Calculated properties

the titanium palladium indium antimonide Ti₂Pd₂InSb [I-42d] (evaluated at temperature T = 300 K) was studied in r2SCAN meta-GGA, where its Λ_median of heat-carrying phonons equals 100 nm, its median heat-carrier speed equals 2.6 km/s and its median τ of heat-carrying phonons equals 33 ps. Within r2SCAN meta-GGA, CaSeO₄ (calcium selenate) [Cmce] (evaluated at temperature T = 600 K) is found to have a lattice heat conductivity of 2.0 W/(m K), a κL (isotopically pure) of 2.0 W/(m K), a phonon thermal conductivity for a grain size of 100 nm of 1.8 W/(m K), a lattice thermal diffusivity of 0.73 mm²/s, a CV/V of 2.72 MJ/(m³ K) and a heat-capacity-weighted relative anharmonic linewidth (% of phonon frequency) of 6.0. The O 1s photoelectron line of calcio-olivine (dicalcium silicate) was studied in HSE06 hybrid DFT, where its EB referred to the valence-band maximum (VBM) equals 526.86 eV. Within r2SCAN+SOC, the magnesium platinum oxide Mg₂Pt₃O₈ [C2/m] is found to have an undoped thermopower S at 900 K with relaxation time inversely proportional to the DOS of -260 uV/K. the manganese chromium vanadium oxide MnCrV₄O₁₂ [P1] was studied in PBEsol+U (remark: without LO-TO splitting), where its highest optical phonon frequency at Γ equals 936 cm⁻¹. Holes in ε-VO(PO4) [Cc] was studied in r2SCAN+SOC, where its S (900 K, doping 1e+18 cm⁻³) equals 821 uV/K, its S (900 K, doping 1e+19 cm⁻³) equals 623 uV/K, its S (900 K, doping 1e+20 cm⁻³) equals 424 uV/K and its S (900 K, doping 1e+21 cm⁻³) equals 226 uV/K. Within r2SCAN+SOC, Cd₄TeSeS₂ [I-42m] (remark: The undoped crystal's own electrons and holes change the coefficient by 10 μV/K or more up to 10¹⁸ per cm³ at 900 K, and the second set's often at heavier doping and lower temperature too. Those values hang on the gap, and on giving electrons and holes the same relaxation time. r2SCAN usually makes a gap too narrow. HSE06 gives these bands a gap of 1.44 eV) is found to have an intrinsic a-axis thermopower at 600 K of -599 uV/K, an intrinsic a-axis thermopower at 900 K of -397 uV/K, a c-axis Seebeck coefficient αc (undoped, T = 600 K) of -688 uV/K and a c-axis Seebeck coefficient αc (undoped, T = 900 K) of -466 uV/K. InBa₂SbTe₅ [Pnma] was studied in r2SCAN and r2SCAN+rVV10, where its static k value equals 38.6. the cesium holmium zinc selenide CsHoZnSe₃ [Cmcm] (evaluated at temperature T = 300 K) was studied in r2SCAN+rVV10, where its single-grain lattice thermal conductivity κl (a axis, 100 nm grain) equals 2.1 W/(m K), its single-grain lattice thermal conductivity κl (b axis, 100 nm grain) equals 0.51 W/(m K) and its lattice thermal conductivity along the c axis within a single 100 nm grain equals 1.2 W/(m K). Within r2SCAN+U, ZnFeTiP₃O₁₂ [R3c] (evaluated at temperature T = 300 K) is found to have a lattice heat conductivity of 1.9 W/(m K), a κL (isotopically pure) of 1.9 W/(m K), a phonon thermal conductivity for a grain size of 100 nm of 1.7 W/(m K), a lattice thermal diffusivity of 0.86 mm²/s, a CV/V of 2.26 MJ/(m³ K) and a heat-capacity-weighted relative anharmonic linewidth (% of phonon frequency) of 4.1. K3Fe2O4 [Fdd2] (at 300 K) was studied in r2SCAN+U, where its 100 × F_cubic/F_harmonic at classical thermal displacements equals 23, its percentage contribution of four-phonon processes to the scattering of heat-carrying phonons equals 18 and its tunnelling contribution as a percentage of thermal conductivity equals 27. Within r2SCAN+SOC, the titanium ruthenium silicide TiRuSi [Pnma] (remark: The undoped crystal's own electrons and holes change the coefficient by 10 μV/K or more up to 10²¹ per cm³ at 300 K, up to 10²¹ at 600 K and up to 10²¹ at 900 K, and the second set's often at heavier doping and lower temperature too. Those values, of which some even have their sign reversed, hang on the overlap, and on giving electrons and holes the same relaxation time. HSE06 gives these bands no gap) is found to have an intrinsic a-axis thermopower at room temperature of -57 uV/K, an intrinsic a-axis thermopower at 600 K of -85 uV/K, an intrinsic a-axis thermopower at 900 K of -76 uV/K, a Seebeck coefficient Sb of the undoped material at room temperature of -10 uV/K, a Seebeck coefficient Sb of the undoped material at 600 K of -8 uV/K and a Seebeck coefficient Sb of the undoped material at 900 K of 10 uV/K.